First-principles data

compound & method & log10(k$_{f}$/s⁻¹) at 200 °C, per site at unit coverages & log10(k$_{f}$/s⁻¹) at 300 °C, per site at unit coverages & log10(k$_{f}$/s⁻¹) at 400 °C, per site at unit coverages & common logarithm of the rate constant of the back reaction in s⁻¹ per site, at 300 °C and unit coverages \\
\hline
Al(N(CH$_{3}$)$_{2}$)2* + TaI$_{5}$* → Al(N(CH$_{3}$)$_{2}$)2I* + TaI$_{4}$* on the Al-terminated Al$_{3}$Ta(110) surface & harmonic transition-state theory on RPBE//rev-vdW-DF2 & 9.3 & 9.8 & 10.1 & -2.8 \\